Computed values

CuInSn (101) surface [P42/mmc], 7.3 Å film by HSE12 → near-Fermi-level density of states (DOS, window half-width ≈ 0.2 eV) 0.287 states/eV per atom
PdPtGe [I-4m2], (100) surface, 6.0 Å film by r²SCAN → near-Fermi-level density of states (DOS, window half-width ≈ 0.2 eV) 0.280 states/eV per atom
Mg2Pd3Sb (11-20) surface [P-3m1], 9.1 Å film by HSEsol+SOC → near-Fermi-level density of states (DOS, window half-width ≈ 0.2 eV) 0.282 states/eV per atom
RhCu2 [P-3m1], (0001) surface, 6.3 Å film by BLYP → near-Fermi-level density of states (DOS, window half-width ≈ 0.2 eV) 1.129 states/eV per atom
VMnCoSi (110) surface [F-43m], 4.0 Å film by r²SCAN (remark: doubtful) → near-Fermi-level density of states (DOS, window half-width ≈ 0.2 eV) 0.717 states/eV per atom, degree of spin polarisation around E_F -17.13 %, largest local magnetic moment (spin contribution) 2.632 μ_B
PdAg2 (001) surface [I4/mmm], 11.8 Å film by WC → near-Fermi-level density of states (DOS, window half-width ≈ 0.2 eV) 0.366 states/eV per atom
CrIrNi (010) surface [P21/m], 8.3 Å film by TM → near-Fermi-level density of states (DOS, window half-width ≈ 0.2 eV) 1.021 states/eV per atom
Hf3Pt2NiAl3 [P-62m], (10-10) surface, 18.3 Å film by LDA (remark: doubtful) → near-Fermi-level density of states (DOS, window half-width ≈ 0.2 eV) 0.485 states/eV per atom
Ta2NbMo8 (001) surface [C2/m], 6.8 Å film by HSE06 → near-Fermi-level density of states (DOS, window half-width ≈ 0.2 eV) 0.655 states/eV per atom
NiIn6Bi2 (10-10) surface [P-62m], 6.9 Å film by GGA-PBEsol (remark: doubtful) → near-Fermi-level density of states (DOS, window half-width ≈ 0.2 eV) 0.451 states/eV per atom
HfTaAu (100) surface [P4/nmm], 10.3 Å film by r2SCAN+SOC → near-Fermi-level density of states (DOS, window half-width ≈ 0.2 eV) 0.780 states/eV per atom
Au6Ag5Sn, (010) surface slab, about 9 Å thick ({11-20} on the underlying hexagonal axes) by LDA → near-Fermi-level density of states (DOS, window half-width ≈ 0.2 eV) 0.323 states/eV per atom
La2ZnSi (010) surface [P21/m], 8.2 Å film by vdW-DF3-opt1 → near-Fermi-level density of states (DOS, window half-width ≈ 0.2 eV) 1.042 states/eV per atom
TiNi2CuAl2 (010) surface [Amm2], 4.2 Å film by LDA → near-Fermi-level density of states (DOS, window half-width ≈ 0.2 eV) 0.885 states/eV per atom
Ta5WC6 (110) surface [C2/m], 8.9 Å film by GGA-PBEsol → near-Fermi-level density of states (DOS, window half-width ≈ 0.2 eV) 0.408 states/eV per atom
TiCoPtGa, (100) surface slab, about 10 Å thick, with Al for the outermost Ga by HISS → near-Fermi-level density of states (DOS, window half-width ≈ 0.2 eV) 0.451 states/eV per atom